Calculated properties

reduced-density amorphous InGaZnO4 (ρ = 5.24 g cm⁻³), O atom (bonded to 2 In and 2 Zn; 2.57 Å from the defect) at interstitial H (charge -1; as a hydroxyl; nearest metals Ga at 2.4 Å, Zn at 2.5 Å, Ga at 2.6 Å, Zn at 2.6 Å and Zn at 3.0 Å) | r²SCAN (remark: not checked against measurements; a learned potential made the glass; metals trap two of the electrons, and in HSE06 such forms are almost never as stable as charge +1; includes a lasting rearrangement of the glass; without the cell's charged background, about 0.2 eV higher per unit of positive charge; with the core hole its sign may differ) | initial-state O 1s binding-energy shift (relative to its element's mean in the defect-free film) -0.01 eV | initial-state O 1s binding-energy shift (relative to the same atom without the defect) -0.14 eV